* rhombohedral GeTe, Si_Te: r2SCAN+rVV10 distance from the Si atom to its nearest neighbour, Ge (charge -2) 2.54 Å, displacement of the Si atom from the lattice site (charge -2) 0.15 Å